r²SCAN+rVV10//rev-vdW-DF2 run on the reaction NH3* → NH2* + H* on Ru(10-15) precovered with 1.8 PhEt per nm², 1.69 nm² cell, PhEt: ethylbenzene (remark: the same calculation in rev-vdW-DF2 missed its lab check on clean surfaces' barriers; any barrier to entering the layer is left out) finished: apparent activation barrier, referenced to the gas-phase reactant = 0.05 eV
optB88-vdW//rev-vdW-DF2 run on the reaction CH3CH2I* → C2H5* + I* on Mo(110) precovered with 1.1 PhMe per nm², 1.75 nm² cell (remark: the same calculation in rev-vdW-DF2 missed its lab check on clean surfaces' barriers; any barrier to entering the layer is left out; further bonds break past the saddle) finished: apparent activation barrier, referenced to the gas-phase reactant = -1.21 eV
r²SCAN+rVV10//rev-vdW-DF2 run on the reaction IrCp(CO)2* → Ir(CO)2* + (Cp)* on Ir(100) (remark: the same calculation in rev-vdW-DF2 missed its lab check; it probably has a faster way to split) finished: apparent activation barrier, referenced to the gas-phase reactant = -4.52 eV
optB88-vdW//rev-vdW-DF2 run on the reaction Rh(cod)(Cp)* → Rh(cyclo[CH2CH2CHCHCH2CHCHCH])(Cp)* + H* on Rh(211) precovered with 11.2 H per nm², 1.78 nm² cell, cod: 1,5-cyclooctadiene (remark: the same calculation in rev-vdW-DF2 missed its lab check on clean surfaces' barriers; the barrier may be too high, as the path starts above the reactants' lowest state) finished: apparent activation barrier, referenced to the gas-phase reactant = -1.43 eV, difference in gas-referenced transition-state energy between the covered and clean surfaces (covered − clean) = 1.13 eV